Simulation summary

When Ag$_2$AuC$_6$LiNa$_2$ in C2 is calculated with HSE06 (remark: doubtful), the electron band mass is 0.39 m0.

When CoNiAl2 in P4/mmm (on the lattice of CoNiZn2) is calculated with OFR2, the N(E) within ~0.2 eV of E$_F$ is 0.325 states/eV per atom, the average Fermi velocity is 6.172 10⁵ m/s, the electron spin polarization in an energy window around E$_F$ is 19.95 % and the maximum local spin moment is 0.767 μ_B.

When PdTa in Pmma is calculated with HSE06, the formation enthalpy is -0.30 eV per atom.

We ran r2SCAN+D3(BJ) on HfS$_3$SeZr in Pm (under uniaxial strain of +2% in the [001] direction) and found that its theoretical band gap is 1.07 eV.